Computed values

| Crystal | Space group | System | Method | Remark | Result |
|---|---|---|---|---|---|
| Hf₃Te₂ (hafnium telluride) | I4/mmm | aluminum atom occupying a hafnium lattice site (10-fold site), 16.7% Al | DFT (LDA) | - | density of states N(E) averaged over approximately E_F ± 0.4 eV 0.578 states/eV per atom |
| FeZnO₃ (iron zinc oxide) | R-3 | gallium atom occupying a zinc lattice site, 1 in 8 | r2SCAN+rVV10 | doubtful: the cells may differ in a second way, such as a distortion that only some of them made, so their differences needn't come from the stated change | density of states N(E) averaged over approximately E_F ± 0.4 eV 0.230 states/eV per atom; degree of spin polarisation around E_F 49.52 %; largest on-site spin moment 3.940 μB |
| Ca₂RuRhO₆ (calcium ruthenium rhodium oxide) | C2/m | - | DFT-r2SCAN | doubtful: it includes the strain energy of another functional's geometry | ΔE_f -2.00 eV/atom |
| Sr₄RuO₆ (strontium ruthenium oxide) | R-3c | - | optB88-vdW | doubtful: it includes the strain energy of another functional's geometry | ΔE_f -2.79 eV/atom |
| CuIn2Sb2 | P21/c | (001) surface, 5.6 Å film | rev-vdW-DF2 | doubtful | density of states N(E) averaged over approximately E_F ± 0.2 eV 0.290 states/eV per atom |
| Au3TaSe4 | P-43m | - | DFT-PBEsol | - | computed widest band gap in the vicinity of the Fermi level 0.381 eV; computed energy gap between occupied and unoccupied states 0.381 eV |
| Y₄Rh₂Au intermetallic | R-3m | (10-11) surface, 8.2 Å film | DFT-HSE06 | doubtful: it includes the strain energy of another functional's geometry | γ_surf 1.02 J/m2 |
| Ta₄W intermetallic | I4/m | - | DFT-HSE06 | - | density of states N(E) averaged over approximately E_F ± 0.2 eV 0.820 states/eV per atom |
| MgY₂Ni₉ intermetallic | C2/m | hafnium atom occupying an yttrium lattice site, 1 in 6 | AM05 | doubtful: the run may have ended in a false, metastable or unconverged electronic or spin state | degree of spin polarisation around E_F -6.94 %; total spin moment per cell 2.028 μB; largest on-site spin moment 0.125 μB |
| ZrTiN (zirconium titanium nitride) | Pmmn | (100) surface, 9.5 Å film | r2SCAN+SOC | - | density of states N(E) averaged over approximately E_F ± 0.2 eV 0.761 states/eV per atom |
| Ge2SnTe4 | P-1 | Bi substituting for Ge, 1 in 10 | PET-OMat-S (machine-learned potential) | - | energy of substitution -0.30 eV |
| Cu₂GeS₃ | Imm2 | lead atom occupying a copper lattice site, 1 in 10 | r2SCAN+rVV10 | - | energy of substitution 1.27 eV |
| Zn₄HgSeTe₄ | P1 | - | MS1 | doubtful: it includes the strain energy of another functional's geometry | mixing energy relative to Zn₅SeTe₄ and Hg₅SeTe₄ in the I-4 structure 5.189 meV/atom |
| WMn₂ intermetallic | P6₃/mmc | molybdenum atom occupying a manganese lattice site (site 1 of 2), 1 in 24 | DFT-PBEsol | - | density of states N(E) averaged over approximately E_F ± 0.4 eV 1.276 states/eV per atom |
| ZrSeTe | P2₁/m | - | HSE06+D3(BJ) | doubtful: it includes the strain energy of another functional's geometry | ΔE_f -1.26 eV/atom |
| MgTe (magnesium telluride) | R-3m | bismuth atom occupying a tellurium lattice site, 1 in 14 | vdW-DF | doubtful: it includes the strain energy of another functional's geometry | energy of substitution 2.47 eV |